Formula & Space group & System & Method & Remark & Result \\
\hline
HfV4O12 & R-3 & - & hybrid DFT (HSE06) & - & theoretical E$_{g}$ (direct) 3.50 eV; crystal density 3.45 g/cm³ \\
TaNb$_{2}$O$_{6}$ & P4$_{2}$/mnm & - & DFT (PBEsol) & - & theoretical VBM–CBM gap 0.0 eV \\
Ba2Zr10Sb2N5 & I-4m2 & - & DFT (r2SCAN) & - & atomic volume 20 A^3/atom \\
Y$_{6}$Cu$_{23}$ & Fm$\bar{3}$m & - & DFT (r2SCAN) & - & crystal density 7.55 g/cm³; E$_{compound}$ − E$_{competing}$ phases 24 meV per atom; cohesive energy E$_{c}$ 4.12 eV atom⁻¹; density of states at the Fermi level 0.56 per eV per atom \\
MgPt(BO$_{3}$)$_{2}$ & R$\bar{3}$ & - & DFT (r2SCAN) & - & crystal density 6.07 g/cm³; E$_{compound}$ − E$_{competing}$ phases 1 meV per atom; cohesive energy E$_{c}$ 5.81 eV atom⁻¹ \\
MgSi$_{8}$As$_{10}$ & C2/m & - & hybrid DFT (HSE06) & - & theoretical VBM–CBM gap 0.5 eV \\
NiBe$_{3}$ & Fm$\bar{3}$m & (110) surface & RPBE & - & hydrogen adsorption energy calculated with the RPBE functional -0.42 eV \\
Sr6MgHf(BO3)6 & R-3 & - & hybrid DFT (HSE06) & - & theoretical E$_{g}$ (direct) 6.84 eV; crystal density 4.61 g/cm³; E$_{compound}$ − E$_{competing}$ phases -3 meV per atom \\
Li$_{2}$GdScNb$_{20}$O$_{32}$ & P1 & carriers: electrons & HSE06 with spin-orbit coupling where it matters, over all directions & without spin-orbit coupling & average electron effective mass 5.67 m₀ \\
Hf$_{2}$NbN$_{3}$ & Cmcm & neutral nitrogen vacancy, μ_N at the N-rich limit & DFT (r2SCAN) & - & defect formation enthalpy ΔH$_{f}$ 2.1 eV \\
Tl$_{4}$Sr$_{8}$PdNb$_{11}$O$_{39}$F & P4 & - & r²SCANh & - & theoretical energy gap including spin-orbit interaction 2.34 eV; crystal density 5.90 g/cm³; E$_{compound}$ − E$_{competing}$ phases 22 meV per atom \\
CuV$_{2}$O$_{6}$ & P$\bar{1}$ & - & r²SCAN+U+rVV10 & - & crystal density 3.62 g/cm³; E$_{compound}$ − E$_{competing}$ phases 47 meV per atom \\
NaCl-type MnN & - & - & OFR2 & - & ΔE$_{f}$ -0.5 eV atom⁻¹ \\
La$_{2}$AlRuO$_{6}$ & P2$_{1}$/c & - & DFT (r2SCAN) & - & atomic volume 12 A^3/atom \\
Lu3Au3Sb4 & I-43d & - & DFT (PBEsol) & - & bulk modulus K 93 GPa \\
Li3VO4 & Pmn21 & interstitial H & derived from HSE06, and from the study of a defect (r²SCAN, against HSE06's band edges) & - & H⁺ formation energy at the hydrogen donor level 2.07 eV \\